LAK on r²SCAN geometries predicts that an H atom (neighbours Ga at 1.60 Å (which has 3 O), Zn at 2.01 Å (4 O); nearest O at 2.53 and 2.63 Å) at interstitial H (charge -1; as H on metal; nearest metals Ga at 1.6 Å, Zn at 2.0 Å, Ga at 2.8 Å, In at 3.0 Å and Ga at 3.3 Å) in amorphous InGaZnO4 (remark: such values missed their lab check, which had only other elements; a learned potential made the glass; usually not the lowest form at this charge; includes a lasting rearrangement of the glass) has a ²H C_Q of 0.072 MHz and a η$_Q$ of 0.14.